Computed values

* amorphous SiO2 with 4.1 OH per nm² plus the O-WF5* groups left by O-H* + WF6 → O-WF5* + HF, reaction WF5* + H2 → WHF4* + HF, supercell area 1.45 nm², p_gas = 10 Pa: transition-state theory on rev-vdW-DF2//r²SCAN+rVV10 (remark: not checked against measurements; one patch of a glass that a learned potential made; the reference surface relaxed to a lower form; the slab has a lower form) activation energy for reaction out of the adsorbed state from the Arrhenius equation at 250 °C 1.66 eV, log10 of the surface reaction rate constant relative to the adsorbed state, k in s⁻¹, T = 250 °C -6.2, base-10 logarithm of the reverse rate coefficient in s⁻¹ at 250 °C 10.4, log10 of the reaction probability at 250 °C -19.2
* amorphous HfO2 surface with an OH density of 6.7 nm⁻², reaction [C4H9O3P]H* + Hf(NEtMe)4 → [C4H9O3P]Hf(NEtMe)3* + HNEtMe (Hf(NEtMe)4 = tetrakis(ethylmethylamido)hafnium) at a full inhibitor layer of butylphosphonic acid (bound by BuPO3H2 + OH* → PC4H10O3* + H2O; 3.3 per nm²), less one molecule per cell,, supercell area 1.19 nm², p_gas = 10 Pa: transition-state theory on rev-vdW-DF2//r²SCAN+rVV10 (remark: not checked against measurements; an unconfirmed saddle; one patch of a glass that a learned potential made; with estimated vibrations) activation energy for reaction out of the adsorbed state from the Arrhenius equation at 250 °C 0.70 eV, log10 of the surface reaction rate constant relative to the adsorbed state, k in s⁻¹, T = 250 °C 4.4, log10 of the reaction probability at 250 °C -4.9
* clean TiN(100), reaction HfCl4 → HfCl3* + Cl* at a full inhibitor layer of acetylacetone (enol) (bound by Hacac → C5H7O2* + ½ H2; 3.4 per nm²), supercell area 1.78 nm², p_gas = 10 Pa: transition-state theory on rev-vdW-DF2//r²SCAN+rVV10 (remark: not checked against measurements; from a constrained structure, not a true saddle; with estimated vibrations) activation energy for reaction out of the adsorbed state from the Arrhenius equation at 250 °C 0.97 eV, log10 of the surface reaction rate constant relative to the adsorbed state, k in s⁻¹, T = 250 °C 2.2, base-10 logarithm of the reverse rate coefficient in s⁻¹ at 250 °C 9.5, log10(forward TOF / s⁻¹) at 250 °C, without the back reaction -8.1
* amorphous Al2O3 surface with an OH density of 7.2 nm⁻², reaction O-H* + MoCp2H2 → O-MoH2(C5H5)* + CpH (MoCp2H2 = bis(cyclopentadienyl)dihydridomolybdenum) at a full inhibitor layer of bis(dimethylamino)dimethylsilane (bound by SiMe2(NMe2)2 + H* → SiC4H12N* + C2H7N; 1.8 per nm²), less one molecule per cell,, supercell area 1.11 nm², p_gas = 10 Pa: transition-state theory on ωB97M-V//r²SCAN+rVV10 (remark: not checked against measurements; one patch of a glass that a learned potential made; the slab has a lower form; with estimated vibrations) activation energy for reaction out of the adsorbed state from the Arrhenius equation at 250 °C 2.40 eV, log10 of the surface reaction rate constant relative to the adsorbed state, k in s⁻¹, T = 250 °C -11.6, base-10 logarithm of the reverse rate coefficient in s⁻¹ at 250 °C 6.1, log10 of the reaction probability at 250 °C -17.8
* hydroxylated m-ZrO2(-111) with 4.5 × 10¹⁴ bridging OH/cm², reaction [C4H8O]H* + MoO2Cl2 → [C4H8O]MoO2Cl* + HCl at a full inhibitor layer of butanal (bound by butanal + H* → C4H9O*; 3.0 per nm²), supercell area 1.33 nm², p_gas = 10 Pa: transition-state theory on rev-vdW-DF2//r²SCAN+rVV10 (remark: not checked against measurements; with estimated vibrations) activation energy for reaction out of the adsorbed state from the Arrhenius equation at 400 °C 0.26 eV, log10 of the surface reaction rate constant relative to the adsorbed state, k in s⁻¹, T = 400 °C 11.2, base-10 logarithm of the reverse rate coefficient in s⁻¹ at 400 °C 8.4, log10 of the reaction probability at 400 °C -0.1
* bare Ru(0001) surface, reaction [C6H4N3]H* + Hf(NMe2)4 → [C6H4N3]Hf(NMe2)3* + HNMe2 (Hf(NMe2)4 = tetrakis(dimethylamido)hafnium) at a full inhibitor layer of benzotriazole (bound by benzotriazole → C6H5N3*; 1.9 per nm²), supercell area 1.57 nm², p_gas = 10 Pa: transition-state theory on rev-vdW-DF2//r²SCAN+rVV10 (remark: not checked against measurements; a higher saddle may lie on the way; with estimated vibrations) activation energy for reaction out of the adsorbed state from the Arrhenius equation at 250 °C 0.44 eV, log10 of the surface reaction rate constant relative to the adsorbed state, k in s⁻¹, T = 250 °C 8.9, base-10 logarithm of the reverse rate coefficient in s⁻¹ at 250 °C 7.3, log10 of the reaction probability at 250 °C -4.5
* amorphous Si3N4 with surface densities of 4.3 NH2 and 4.3 NH per nm², reaction N-H* + Ru(EtCp)2 → N-Ru(EtCp)* + EtCpH (Ru(EtCp)2 = bis(ethylcyclopentadienyl)ruthenium) at a full inhibitor layer of butanoic acid (bound by nPrCOOH + NH2* → C4H7O2* + NH3; 4.3 per nm²), less one molecule per cell,, supercell area 1.16 nm², p_gas = 10 Pa: transition-state theory on optB88-vdW//r²SCAN+rVV10 (remark: not checked against measurements; an unconfirmed saddle; its edge-sharing tetrahedra may be unusually reactive; one patch of a glass that a learned potential made; the slab has a lower form; with estimated vibrations) activation energy for reaction out of the adsorbed state from the Arrhenius equation at 250 °C 3.77 eV, log10 of the surface reaction rate constant relative to the adsorbed state, k in s⁻¹, T = 250 °C -23.4, base-10 logarithm of the reverse rate coefficient in s⁻¹ at 250 °C 1.8, log10 of the reaction probability at 250 °C -33.0
* amorphous MoO3 with an OH density of 4.1 nm⁻², as a model of native Mo oxide, reaction O-H* + Ru(tmm)(CO)3 → O-Ru(CO)3(tmm·H)* (Ru(tmm)(CO)3 = tricarbonyl(trimethylenemethane)ruthenium) at a full inhibitor layer of 3-hexyne (bound by hexyne + H* → C6H11*; 2.7 per nm²), less one molecule per cell,, supercell area 1.46 nm², p_gas = 10 Pa: transition-state theory on optB88-vdW//r²SCAN+rVV10 (remark: not checked against measurements; a surface atom is drawn up, over an unknown barrier; an unconfirmed saddle; one patch of a glass that a learned potential made; with estimated vibrations) activation energy for reaction out of the adsorbed state from the Arrhenius equation at 250 °C 1.66 eV, log10 of the surface reaction rate constant relative to the adsorbed state, k in s⁻¹, T = 250 °C -3.3, base-10 logarithm of the reverse rate coefficient in s⁻¹ at 250 °C 1.3, log10(forward TOF / s⁻¹) at 250 °C, without the back reaction -7.6
* bare Mo(110) surface, reaction aniline → NHPh* + H* (by N-H scission), supercell area 1.12 nm², p_gas = 10 Pa: transition-state theory on r²SCAN+rVV10 (remark: this method missed its lab check on sticking probabilities) activation energy for reaction out of the adsorbed state from the Arrhenius equation at 250 °C 0.75 eV, log10(A / s⁻¹) for the reaction from the adsorbed state at 250 °C 13.4, log10 of the surface reaction rate constant relative to the adsorbed state, k in s⁻¹, T = 250 °C 6.2, base-10 logarithm of the reverse rate coefficient in s⁻¹ at 250 °C 2.2, log10 of the reaction probability at 250 °C 0.0
* amorphous TiO2 surface with an OH density of 4.1 nm⁻², reaction C2H5O* + H2O → EtOH + OH* at a full inhibitor layer of ethanol (bound by EtOH + OH* → C2H5O* + H2O; 4.1 per nm²), supercell area 1.46 nm², p_gas = 10 Pa: transition-state theory on r²SCAN+rVV10 (remark: this method missed its lab check on layers' densities and losses; one patch of a glass that a learned potential made) activation energy for reaction out of the adsorbed state from the Arrhenius equation at 250 °C 0.71 eV, log10(A / s⁻¹) for the reaction from the adsorbed state at 250 °C 12.8, log10 of the surface reaction rate constant relative to the adsorbed state, k in s⁻¹, T = 250 °C 5.9, base-10 logarithm of the reverse rate coefficient in s⁻¹ at 250 °C 10.7, E_A (Arrhenius) for volatile product desorption at 250 °C 0.62 eV, log10(ν_des / s⁻¹) of the gaseous product at 250 °C 17.6
* bare Cu(111) surface, reaction HfCp(NMe2)3 → C11H22HfN3* + H* (by C-H scission; HfCp(NMe2)3 = (cyclopentadienyl)tris(dimethylamido)hafnium) at a full inhibitor layer of butyl(dimethylamino)dimethylsilane (bound by SiMe2(nBu)(NMe2) → SiC8H20N* + ½ H2; 1.3 per nm²), less one molecule per cell,, supercell area 1.48 nm², p_gas = 10 Pa: transition-state theory on rev-vdW-DF2//r²SCAN+rVV10 (remark: not checked against measurements; with estimated vibrations) activation energy for reaction out of the adsorbed state from the Arrhenius equation at 250 °C 0.55 eV, log10 of the surface reaction rate constant relative to the adsorbed state, k in s⁻¹, T = 250 °C 7.4, base-10 logarithm of the reverse rate coefficient in s⁻¹ at 250 °C 11.4, log10 of the reaction probability at 250 °C -2.5
* amorphous InGaZnO4 surface with an OH density of 6.9 nm⁻², reaction [C4H9S]* + HfCl4 → Cl* + [C4H9S]HfCl3 at a full inhibitor layer of butanethiol (bound by BuSH + OH* → C4H9S* + H2O; 5.2 per nm²), supercell area 1.16 nm², p_gas = 10 Pa: transition-state theory on HSE06-D3(BJ)//r²SCAN+rVV10 (remark: not checked against measurements; from a constrained structure, not a true saddle; one patch of a glass that a learned potential made; the slab has a lower form; with estimated vibrations) activation energy for reaction out of the adsorbed state from the Arrhenius equation at 250 °C 0.34 eV, log10 of the surface reaction rate constant relative to the adsorbed state, k in s⁻¹, T = 250 °C 9.8, log10 of the reaction probability at 250 °C -3.6
* bare Pt(111) surface, reaction Mo(cht)(CO)3 → C10H7MoO3* + H* (by C-H scission; Mo(cht)(CO)3 = tricarbonyl(cycloheptatriene)molybdenum), supercell area 1.07 nm², p_gas = 10 Pa: transition-state theory on rev-vdW-DF2//r²SCAN+rVV10 (remark: this method missed its lab check on sticking probabilities; a lower, reacted state exists; crowded by its periodic images; its electronic state is in doubt; the adsorbed molecule has a nearly broken bond) activation energy for reaction out of the adsorbed state from the Arrhenius equation at 250 °C 1.05 eV, log10 of the surface reaction rate constant relative to the adsorbed state, k in s⁻¹, T = 250 °C 3.9
* bare Co(0001) surface, reaction Hf(NMe2)4 → C8H23HfN4* + H* (by C-H scission; Hf(NMe2)4 = tetrakis(dimethylamido)hafnium) at a full inhibitor layer of ethanol (bound by EtOH → C2H5O* + ½ H2; 5.4 per nm²), supercell area 1.47 nm², p_gas = 10 Pa: transition-state theory on rev-vdW-DF2//r²SCAN+rVV10 (remark: not checked against measurements; an unconfirmed saddle; the inhibitors move aside, over an unknown barrier; with estimated vibrations) activation energy for reaction out of the adsorbed state from the Arrhenius equation at 250 °C 1.85 eV, log10 of the surface reaction rate constant relative to the adsorbed state, k in s⁻¹, T = 250 °C -8.0, base-10 logarithm of the reverse rate coefficient in s⁻¹ at 250 °C 10.7, log10 of the reaction probability at 250 °C -22.6
* amorphous Ta2O5 with 4.7 OH per nm², reaction O-H* + Si(nPr)(OMe)3 → O-Si(nPr)(OMe)2* + MeOH (Si(nPr)(OMe)3 = trimethoxy(propyl)silane), 1.27 nm² cell, gas at 10 Pa: transition-state theory on rev-vdW-DF2//r²SCAN+rVV10 (remark: this method missed its lab check on sticking probabilities; one patch of a glass that a learned potential made; the saddle may be that of another motion; the slab has a lower form) activation energy for reaction out of the adsorbed state from the Arrhenius equation at 250 °C 0.94 eV, log10 of the surface reaction rate constant relative to the adsorbed state, k in s⁻¹, T = 250 °C 4.0, log10 of the reaction probability at 250 °C -5.9
* amorphous WO3, OH coverage 4.1 nm⁻² (native WOx model), reaction O-H* + Hf(NMe2)4 → O-Hf(NMe2)3* + HNMe2 (Hf(NMe2)4 = tetrakis(dimethylamido)hafnium) at a full inhibitor layer of trimethoxy(propyl)silane (bound by Si(nPr)(OMe)3 + H* → SiC5H13O2* + CH4O; 2.0 per nm²), supercell area 1.46 nm², p_gas = 10 Pa: transition-state theory on HSE06-D3(BJ)//r²SCAN+rVV10 (remark: not checked against measurements; from a constrained structure, not a true saddle; its electronic state is in doubt; one patch of a glass that a learned potential made; with estimated vibrations) activation energy for reaction out of the adsorbed state from the Arrhenius equation at 250 °C 0.81 eV, log10 of the surface reaction rate constant relative to the adsorbed state, k in s⁻¹, T = 250 °C 5.7, log10 of the reaction probability at 250 °C -14.0
* Si(100)-(2×1):H with one H per dimer atom, reaction Si-H* + SiH2I2 → Si-I* + SiH3I, supercell area 1.18 nm², p_gas = 10 Pa: transition-state theory on rev-vdW-DF2//r²SCAN+rVV10 (remark: this method missed its lab check on sticking probabilities) activation energy for reaction out of the adsorbed state from the Arrhenius equation at 250 °C 1.29 eV, log10 of the surface reaction rate constant relative to the adsorbed state, k in s⁻¹, T = 250 °C 0.7, base-10 logarithm of the reverse rate coefficient in s⁻¹ at 250 °C -1.5, log10 of the reaction probability at 250 °C -13.6
* bare W(110) surface, reaction SiH(NMe2)3 → Si(NMe2)3* + H* (SiH(NMe2)3 = tris(dimethylamino)silane) at a full inhibitor layer of butanethiol (bound by BuSH → C4H9* + S* + ½ H2; 2.7 per nm²), supercell area 1.48 nm², p_gas = 10 Pa: transition-state theory on optB88-vdW//r²SCAN+rVV10 (remark: not checked against measurements; with estimated vibrations) activation energy for reaction out of the adsorbed state from the Arrhenius equation at 250 °C 1.67 eV, log10 of the surface reaction rate constant relative to the adsorbed state, k in s⁻¹, T = 250 °C -5.8, base-10 logarithm of the reverse rate coefficient in s⁻¹ at 250 °C -1.8, log10 of the reaction probability at 250 °C -14.7